Simulation summary

compound	space group	theory	calculated least direct gap [eV]
CaGeO3 (calcium metagermanate)	R-3, rhombohedral	HSE06	6.15
scheelite-type silver pertechnetate	I4_1/a, tetragonal	HSE06	2.93